DFT results

LAK on r2SCAN geometries run on amorphous In-Ga-Zn oxide (In:Ga:Zn = 1:2:1), Ga atom (bonded to 4 O at 1.80 to 1.88 Å), defect-free, quenched sample 1 (remark: such values missed their lab check; a learned potential made the glass) finished: ⁷¹Ga quadrupolar coupling constant C_Q = 18.6 MHz
LAK on r2SCAN geometries run on amorphous InGaZnO4 quenched at 3 K/ps, Ga atom (bonded to 4 O at 1.81 to 1.92 Å), sample 3, generated by quenching, no defect introduced (remark: such values missed their lab check; a learned potential made the glass) finished: ⁷¹Ga quadrupolar coupling constant C_Q = 16.5 MHz
r²SCAN run on amorphous-phase Ga2O3, Ga atom (with a share of the trapped electrons; neighbours O at 1.94, 1.96, 2.00 and 2.28 Å; nearest metal Ga at 2.54 Å; 1.53 Å from the defect) at an O vacancy (charge 0; the missing O was bonded to 3 Ga; nearest metals Ga at 1.5 Å, Ga at 1.7 Å, Ga at 2.0 Å, Ga at 2.8 Å and Ga at 3.1 Å) (remark: such values missed their lab check; a learned potential made the glass) finished: ⁷¹Ga quadrupolar coupling constant C_Q = -24.1 MHz, asymmetry ηQ of the quadrupole coupling tensor = 0.28
LAK on r2SCAN geometries run on amorphous phase of In-Ga-Zn-O with 2:3:1 cation stoichiometry, Ga atom (bonded to 5 O; 3.97 Å from the defect) at an O vacancy holding two H (charge 0; as two H on metals; the missing O was bonded to 1 In and 2 Ga; nearest metals Ga at 1.8 Å, In at 2.1 Å, Ga at 2.5 Å, Zn at 3.3 Å and Ga at 3.4 Å) (remark: such values missed their lab check; a learned potential made the glass) finished: ⁷¹Ga quadrupolar coupling constant C_Q = 15.6 MHz